| Formula | Symmetry | Functional | Remark | m_e* [m_e] |
|---|---|---|---|---|
| Tl2HSBr | P4mm, No. 99 | HSE06 hybrid DFT | - | 0.33 |
| ordered PbS0.25Se0.5Te0.25 | R3m, No. 160 | MN15-L | - | 0.39 |
| CdAg2SiSe2S2 | Pc, No. 7 | r2SCAN meta-GGA | - | 0.17 |
| K2SnWO6 | Fm-3m | r2SCAN meta-GGA | doubtful | 1.88 |